Simulation summary

[PBEsol (partly with r2SCAN force constants) + T-matrix and Boltzmann transport] zincblende BP, F-on-P substitution, defect charge -1, spin moment 1 μ_B, off-site F configuration, scattering by free carriers excluded (remark: the same calculation in r2SCAN missed its lab check on dopants that give free carriers; leaves out scattering by the defect's spin or reorientation; from a small supercell, whose images affect the defect strongly): lattice thermal conductivity at 300 K (1e17 defects/cm³) = 491 W/(m K), lattice thermal conductivity at 300 K (1e18 defects/cm³) = 458 W/(m K), lattice thermal conductivity at 300 K (1e19 defects/cm³) = 322 W/(m K), lattice thermal conductivity at 300 K (1e20 defects/cm³) = 136 W/(m K), lattice thermal conductivity at 300 K (1e21 defects/cm³) = 45.5 W/(m K)
[PBEsol (partly with r2SCAN force constants) + T-matrix and Boltzmann transport] 4H-SiC (space group P63mc), interstitial Ni, 4H polytype, charge +1, 1 unpaired electron, no free-carrier scattering, 1e20 defects/cm³ (remark: the same calculation in r2SCAN missed its lab check on dopants that give free carriers; the defect's scattering is probably a little low; leaves out scattering by the defect's spin or reorientation; rough, as its electronic state depends on the k-points; sensitive to a small gap between the defect's levels): lattice thermal conductivity at 300 K (perpendicular to c) = 174 W/(m K), lattice thermal conductivity at 300 K (along c) = 155 W/(m K)
[PBEsol (partly with r2SCAN force constants) + T-matrix and Boltzmann transport] bixbyite In2O3 (space group Ia-3), interstitial N, charge +3, no free-carrier scattering (remark: the same calculation in r2SCAN missed its lab check on dopants that give free carriers; the defect's scattering is probably a little low; rough, as it's largely extrapolated to long waves; rough, as an atom is too loosely held to be harmonic): lattice thermal conductivity at 300 K (1e21 defects/cm³) = 4.35 W/(m K)
[PBEsol (partly with r2SCAN force constants) + T-matrix and Boltzmann transport] MgO (space group Fm-3m), interstitial Cu, charge +2, 1 unpaired electron, no free-carrier scattering (remark: the same calculation in r2SCAN missed its lab check on dopants that give free carriers; the defect's scattering is probably a little low; leaves out scattering by the defect's spin or reorientation; may not be converged in the phonon mesh; rough, as an atom is too loosely held to be harmonic; sensitive to a small gap between the defect's levels): lattice thermal conductivity at 300 K (1e17 defects/cm³) = 54.1 W/(m K), lattice thermal conductivity at 300 K (1e18 defects/cm³) = 53.5 W/(m K), lattice thermal conductivity at 300 K (1e19 defects/cm³) = 48.7 W/(m K), lattice thermal conductivity at 300 K (1e20 defects/cm³) = 29.9 W/(m K), lattice thermal conductivity at 300 K (1e21 defects/cm³) = 9.14 W/(m K)
[r2SCAN + T-matrix and Boltzmann transport] ZnInGaO4 (space group R3m), interstitial As, ordered model, charge +3, no free-carrier scattering, 1e20 defects/cm³, averaged over directions (remark: this method missed its lab check on dopants that give free carriers; the defect's scattering is probably a little low; the real, disordered material conducts heat much less well; rough, as an atom is too loosely held to be harmonic): lattice thermal conductivity at 300 K (free paths limited by boundaries to 20 nm) = 4.12 W/(m K), lattice thermal conductivity at 300 K (free paths limited by boundaries to 100 nm) = 6.10 W/(m K), lattice thermal conductivity at 300 K (free paths limited by boundaries to 1000 nm) = 8.69 W/(m K)
[HSE06 (partly with r2SCAN force constants) + T-matrix and Boltzmann transport] diamond (C), Ni at a substitutional site, defect charge +2, carrier-phonon scattering not included (remark: the same calculation in r2SCAN missed its lab check on dopants that give free carriers; from a small supercell, whose images affect the defect strongly): lattice thermal conductivity at 300 K (1e17 defects/cm³) = 2590 W/(m K), lattice thermal conductivity at 300 K (1e18 defects/cm³) = 2440 W/(m K), lattice thermal conductivity at 300 K (1e19 defects/cm³) = 1750 W/(m K), lattice thermal conductivity at 300 K (1e20 defects/cm³) = 661 W/(m K)
[r2SCAN + T-matrix and Boltzmann transport] monoclinic ZrO2 (space group P21/c), C-on-O substitution, O_3c site, defect charge -2, N_def = 1×10²⁰ cm⁻³, scattering by carriers omitted, directional average (remark: this method missed its lab check on dopants that give free carriers; the defect's scattering is probably a little low; the host's anharmonic force constants fit less well than usual): lattice thermal conductivity at 300 K (with only the defect's force-constant change) = 9.44 W/(m K)
[PBEsol (partly with r2SCAN force constants) + T-matrix and Boltzmann transport] wurtzite BeO (space group P63mc), As-on-O substitution, neutral defect, S = 1/2, concentration 1 × 10²⁰ cm⁻³, directionally averaged (remark: the same calculation in r2SCAN missed its lab check; leaves out scattering by the defect's spin or reorientation; from a small supercell, whose images affect the defect strongly; rough, as an atom is too loosely held to be harmonic): lattice thermal conductivity at 300 K (free paths limited by boundaries to 20 nm) = 38.5 W/(m K), lattice thermal conductivity at 300 K (free paths limited by boundaries to 100 nm) = 71.0 W/(m K), lattice thermal conductivity at 300 K (free paths limited by boundaries to 1000 nm) = 93.2 W/(m K)
[r2SCAN + T-matrix and Boltzmann transport] wurtzite InN (space group P63mc), Hf-on-In substitution, direction-averaged, q = +1, n_def = 1e20 cm⁻³, carrier-phonon scattering not included (remark: this method missed its lab check on dopants that give free carriers; the defect's scattering is probably a little low): lattice thermal conductivity at 300 K (with only the defect's force-constant change) = 88.9 W/(m K)
[r2SCAN + T-matrix and Boltzmann transport] cubic BAs (space group F-43m), interstitial P, charge +1, no free-carrier scattering, 1e20 defects/cm³ (remark: this method missed its lab check on dopants that give free carriers): lattice thermal conductivity at 300 K (free paths limited by boundaries to 20 nm) = 16.3 W/(m K), lattice thermal conductivity at 300 K (free paths limited by boundaries to 100 nm) = 36.0 W/(m K), lattice thermal conductivity at 300 K (free paths limited by boundaries to 1000 nm) = 55.4 W/(m K)
[r2SCAN + T-matrix and Boltzmann transport] B3 AlSb, La-on-Al substitution, 1×10²⁰ cm⁻³ neutral defects, lanthanum relaxed off-site into a vacancy–interstitial-like configuration (remark: this method missed its lab check; rough, as an atom is too loosely held to be harmonic): lattice thermal conductivity at 300 K (with only the defect's mass change) = 31.2 W/(m K), lattice thermal conductivity at 300 K (with only the defect's force-constant change) = 16.6 W/(m K)
[HSE06 (partly with r2SCAN force constants) + T-matrix and Boltzmann transport] wurtzite GaN, Al interstitial defect, direction-averaged, q = +1, n_def = 1e20 cm⁻³, carrier-phonon scattering not included (remark: the same calculation in r2SCAN missed its lab check on dopants that give free carriers; the defect's scattering is probably a little low; rough, as an atom is too loosely held to be harmonic): lattice thermal conductivity at 300 K (with only the defect's force-constant change, as if it had no mass) = 86.5 W/(m K)
[PBEsol (partly with r2SCAN force constants) + T-matrix and Boltzmann transport] monoclinic HfO2 (space group P21/c), Mn on Hf's site, charge -2, 5 unpaired electrons, no free-carrier scattering, averaged over directions (remark: the same calculation in r2SCAN missed its lab check on dopants that give free carriers; the defect's scattering is probably a little low; leaves out scattering by the defect's spin or reorientation; the host's anharmonic force constants fit less well than usual): lattice thermal conductivity at 300 K (1e17 defects/cm³) = 13.1 W/(m K), lattice thermal conductivity at 300 K (1e18 defects/cm³) = 13.1 W/(m K), lattice thermal conductivity at 300 K (1e19 defects/cm³) = 12.9 W/(m K), lattice thermal conductivity at 300 K (1e20 defects/cm³) = 11.3 W/(m K), lattice thermal conductivity at 300 K (1e21 defects/cm³) = 6.33 W/(m K)
[r2SCAN + T-matrix and Boltzmann transport] sapphire (Al2O3), Fe interstitial defect, defect conc. 1E20/cm³, zero charge, 2 unpaired e⁻, directional avg. (remark: this method missed its lab check; leaves out scattering by the defect's spin or reorientation; may not be converged in the phonon mesh): lattice thermal conductivity at 300 K (free paths limited by boundaries to 20 nm) = 10.3 W/(m K), lattice thermal conductivity at 300 K (free paths limited by boundaries to 100 nm) = 15.3 W/(m K), lattice thermal conductivity at 300 K (free paths limited by boundaries to 1000 nm) = 21.4 W/(m K)
[r2SCAN + T-matrix and Boltzmann transport] beta-Ga2O3 (space group C2/m), Ni-on-Ga substitution, defect of charge +1 on the octahedral gallium site, ignoring scattering by free electrons and holes, mean over crystal directions (remark: this method missed its lab check on dopants that give free carriers; the defect's scattering is probably a little low; the change in the bonds probably reaches beyond the atoms calculated): lattice thermal conductivity at 300 K (1e17 defects/cm³) = 18.7 W/(m K), lattice thermal conductivity at 300 K (1e18 defects/cm³) = 18.7 W/(m K), lattice thermal conductivity at 300 K (1e19 defects/cm³) = 18.6 W/(m K), lattice thermal conductivity at 300 K (1e20 defects/cm³) = 17.5 W/(m K), lattice thermal conductivity at 300 K (1e21 defects/cm³) = 12.7 W/(m K)
[r2SCAN + T-matrix and Boltzmann transport] cubic InAs (space group F-43m), Al interstitial defect, defect charge +3, carrier-phonon scattering not included (remark: this method missed its lab check on dopants that give free carriers; the defect's scattering is probably a little low; the host's gap nearly or wholly closes in this functional): lattice thermal conductivity at 300 K (1e17 defects/cm³) = 24.1 W/(m K), lattice thermal conductivity at 300 K (1e18 defects/cm³) = 23.8 W/(m K), lattice thermal conductivity at 300 K (1e19 defects/cm³) = 21.1 W/(m K), lattice thermal conductivity at 300 K (1e20 defects/cm³) = 13.5 W/(m K), lattice thermal conductivity at 300 K (1e21 defects/cm³) = 6.77 W/(m K)
[HSE06 (partly with r2SCAN force constants) + T-matrix and Boltzmann transport] wurtzite AlN (space group P63mc), Ti on Al's site, charge -1, 2 unpaired electrons, no free-carrier scattering, 1e20 defects/cm³, averaged over directions (remark: the same calculation in r2SCAN missed its lab check on dopants that give free carriers; leaves out scattering by the defect's spin or reorientation): lattice thermal conductivity at 300 K (with only the defect's mass change) = 256 W/(m K)
[PBEsol (partly with r2SCAN force constants) + T-matrix and Boltzmann transport] ZnTe (space group F-43m), Sn-on-Te substitution, defect charge -2, carrier-phonon scattering not included (remark: the same calculation in r2SCAN missed its lab check on dopants that give free carriers; the defect's scattering is probably a little low; the change in the bonds probably reaches beyond the atoms calculated): lattice thermal conductivity at 300 K (1e17 defects/cm³) = 21.6 W/(m K), lattice thermal conductivity at 300 K (1e18 defects/cm³) = 21.5 W/(m K), lattice thermal conductivity at 300 K (1e19 defects/cm³) = 20.4 W/(m K), lattice thermal conductivity at 300 K (1e20 defects/cm³) = 14.9 W/(m K), lattice thermal conductivity at 300 K (1e21 defects/cm³) = 6.38 W/(m K)
[HSE06 (partly with r2SCAN force constants) + T-matrix and Boltzmann transport] wurtzite ZnO, Mg interstitial defect, direction-averaged, q = +2, n_def = 1e20 cm⁻³, carrier-phonon scattering not included (remark: the same calculation in r2SCAN missed its lab check on dopants that give free carriers; the defect's scattering is probably a little low; rough, as an atom is too loosely held to be harmonic): lattice thermal conductivity at 300 K (free paths limited by boundaries to 20 nm) = 8.02 W/(m K), lattice thermal conductivity at 300 K (free paths limited by boundaries to 100 nm) = 13.9 W/(m K), lattice thermal conductivity at 300 K (free paths limited by boundaries to 1000 nm) = 22.0 W/(m K)
[PBEsol (partly with r2SCAN force constants) + T-matrix and Boltzmann transport] zincblende GaSb (space group F-43m), O-on-Sb substitution, charge state -1, off-center O, free-carrier scattering neglected, defect concentration 1×10²⁰ cm⁻³ (remark: the same calculation in r2SCAN missed its lab check on dopants that give free carriers; the defect's scattering is probably a little low; from a small supercell, whose images affect the defect strongly; the host's gap nearly or wholly closes in this functional; sensitive to a small gap between the defect's levels): lattice thermal conductivity at 300 K (with only the defect's force-constant change) = 9.22 W/(m K)
[r2SCAN + T-matrix and Boltzmann transport] diamond-cubic Ge (space group Fd-3m), Ta at a substitutional site, q = +1, Ta displaced from the lattice site on relaxation, similar to a vacancy–interstitial complex, without phonon–carrier scattering (remark: this method missed its lab check on dopants that give free carriers): lattice thermal conductivity at 300 K (1e17 defects/cm³) = 60.2 W/(m K), lattice thermal conductivity at 300 K (1e18 defects/cm³) = 59.0 W/(m K), lattice thermal conductivity at 300 K (1e19 defects/cm³) = 50.1 W/(m K), lattice thermal conductivity at 300 K (1e20 defects/cm³) = 27.4 W/(m K)